Simulation summary

formula & experiment & functional & formation energy per atom [eV/atom] \\
\hline
Ti3P-type Ta3Si & formation enthalpy -36.9 kcal/mol (298 K) & DFT (r2SCAN) & -0.48 \\